Computed values

Calculations on Al2CuNi3 [P3m1] ((11-20) biaxial strain, ε = -2.4%) with LDA yield a volume of 11 A^3/atom.